Computed values

Calculations on potassium gadolinium telluride (KGdTe4) [P4/nbm] with PBEsol+SOC yield a magnetization M of 1.15 μB per atom.
Calculations on Se [P-1] (at 1 GPa) with r2SCAN+D3(BJ) yield a calculated Eg of 1.25 eV. When Se (P3121) at ambient pressure is measured, the band gap is 1.74 eV.
With r2SCAN+rVV10, we obtain for indium selenide (In8Se3) [R-3m] a density ρ of 6.680 g/cm³, a ⟨dNN⟩ of 2.957 Å, a unit cell dimension a of 3.999 Å, a c-axis lattice parameter of 62.21 Å and a mean first-shell distance at the In site of 2.986 Å.
With DFT (r2SCAN), we obtain for TaNb2SiC4 [P3m1] (P3m1 site ordering, fraction of unlike pairs = 30%) a DOS near EF (about ±0.4 eV) of 0.391 states/eV per atom and an E − E(P3m1 order, 40% unlike pairs) of -4.815 meV per atom.
With DFT-PBEsol, we obtain for V3Si5Ge [C2] a ΘD (elastic) of 747.2 K.
With mBJ, we obtain for GeSe2 [I-42d] (under 6 GPa pressure) a hole effective mass (harmonic mean over directions) of 0.400 m_0.
Calculations on Co4CuIn5 intermetallic [P4/mmm] with DFT (r2SCAN) yield a magnetization M of 0.34 μB per atom.
Calculations on Zr4AuIn3 intermetallic [P4/mmm] with hybrid DFT (HSE06) yield a calculated Eg of 0.00 eV.
With rev-vdW-DF2, we obtain for HfZr2S3Se3 [R3] an average volume per atom of 23.7 Å^3/atom.
With DFT (r2SCAN), we obtain for tungsten molybdenum chromium carbide (WMo2CrC4) [Cm] a density ρ of 9.951 g/cm³, a ⟨dNN⟩ of 2.134 Å, a unit cell dimension a of 11.48 Å, a b of 5.554 Å, a c-axis lattice parameter of 5.757 Å and a conventional unit-cell parameter β of 120.1 deg.
With DFT-PBEsol, we obtain for Co [Fm-3m] a bulk modulus of 241 GPa. When Co (Fm-3m) is measured, the bulk modulus is 187 GPa (fcc).
Calculations on iron gallium silicide (FeGaSi2) [Cmcm] with DFT-PBEsol yield a DOS near EF (about ±0.2 eV) of 0.406 states/eV per atom.